rhombohedral ZnCdTi3O8 (R3m, no. 160) was studied in HSE (remark: doubtful: it includes the strain energy of another functional's geometry), where its energy of mixing from Zn2Ti3O8 and Cd2Ti3O8 in the R-3m structure equals 15.87 meV/atom.